Computed values

With DFT (PBEsol), we obtain for Ta3NbAl4 [Pm] (remark: without LO-TO splitting) a highest-frequency Γ mode without LO–TO splitting of 348 cm-1.
Calculations on MnCo [Pmma] with HSE12 yield an average volume per atom of 9.8 Å3/atom.
Calculations on Hf2Al [No. 189] with DFT-LDA yield a near-Fermi-level density of states (DOS, window half-width ≈ 0.2 eV) of 0.720 states/eV per atom.
With r2SCAN+rVV10, we obtain for Ru2CoCu [No. 166] (remark: doubtful: it includes the strain energy of another functional's geometry) a formation enthalpy of 0.25 eV atom⁻¹.
With HSE06+D3, we obtain for LuScTe2BrCl [No. 25] an average volume per atom of 32.0 Å3/atom.
With hybrid DFT (HSE06), we obtain for ordered Sc0.5Al0.5N [No. 25] a calculated energy gap of 1.97 eV.
With GFN1-xTB (tight binding), we obtain for ordered GaP0.25As0.5Sb0.25 [No. 25] a Voigt–Reuss–Hill shear modulus of 29.74 GPa, an aggregate Young's modulus Y (VRH) of 76.46 GPa, a Poisson's ratio νH in the Hill approximation of 0.286, an estimated Vickers hardness (empirical correlation) of 4.490 GPa, a polycrystalline longitudinal sound velocity of 4.508 km/s and an aggregate shear-wave velocity VS of 2.469 km/s.
With AM05, we obtain for Ta2WB6 [No. 166] an average volume per atom of 8.9 Å3/atom.
Calculations on Ba2ZnF6 [No. 164] (+1.5% uniaxial strain parallel to [0001]) with DFT (PBEsol) (remark: without LO-TO splitting) yield a highest-frequency Γ mode without LO–TO splitting of 444 cm-1.
With hybrid DFT (HSE06), we obtain for A15 Cr3Pt [Pm-3n] (at 1.5 GPa) a calculated energy gap of 0.00 eV.
Calculations on Nb2WSi6 [C222] with hybrid DFT (HSE06) yield an average volume per atom of 14.0 Å3/atom.
With DFT (PBEsol), we obtain for ZrRh3 [No. 221] (using the TiRh3 cell parameters) a bulk resistivity at room temperature of 7.9 μΩ·cm.
With PET-MAD-S 1.6 (machine-learned potential), we obtain for PbGe2SSeTe [No. 107] an average volume per atom of 26.1 Å3/atom.
Calculations on CoB [No. 194] (using the PtB cell parameters) with hybrid DFT (HSE06) yield a near-Fermi-level density of states (DOS, window half-width ≈ 0.2 eV) of 0.229 states/eV per atom, a spin polarization near the Fermi level of 8.86 % and a highest spin moment of any atom of 2.027 μB.
With r2SCAN+D4, we obtain for HHgCl3 [No. 2] a calculated min. direct gap of 3.553 eV.
Calculations on Li4ZnAs2 [No. 166] with PET-MAD-S 1.6 (machine-learned potential) yield a formation enthalpy of -0.68 eV atom⁻¹.
With DFT (PBEsol), we obtain for Pt5AgP [No. 123] an average volume per atom of 15.2 Å3/atom.
Calculations on ordered TiTa0.5Nb0.5N2 [No. 156] with hybrid DFT (HSE06) (remark: doubtful: it includes the strain energy of another functional's geometry) yield a formation enthalpy of -1.12 eV atom⁻¹.
Calculations on SnGeSi [No. 164] (+5.4% shear deformation between [11-20] and [1-100]) with DFT (r2SCAN) yield a near-Fermi-level density of states (DOS, window half-width ≈ 0.2 eV) of 0.042 states/eV per atom, an E_strained − E_unstrained of 10.47 meV per atom and a tangential stress of 2.391 GPa.
With hybrid DFT (HSE06), we obtain for Heusler ScCu2In (biaxially strained by -1% in the (001) plane) a softest optical mode frequency at q = 0 (negative if unstable) of 120.3 cm-1.
Calculations on HfSn3SSe7 [No. 156] with rVV10 (remark: without LO-TO splitting) yield a highest-frequency Γ mode without LO–TO splitting of 287 cm-1.
Calculations on TaW2Cr [No. 44] with DFT-LDA yield an average volume per atom of 14.8 Å3/atom.
With DFT (r2SCAN), we obtain for CaSbO2Cl [P21/m] a lattice parameter a of 6.452 Å, a lattice parameter b of 4.022 Å, a lattice constant c of 7.620 Å, a density of 3.984 g/cm3, a ⟨dNN⟩ of 2.221 Å and a cell angle beta (conventional cell) of 104.8 °.
With DFT (r2SCAN), we obtain for Zr3ScAg4 [I4mm] a density of 7.798 g/cm3, a ⟨dNN⟩ of 2.905 Å, a lattice parameter a of 4.908 Å, a lattice constant c of 13.26 Å and an average distance from the Ag site to its 14 nearest neighbors of 3.126 Å.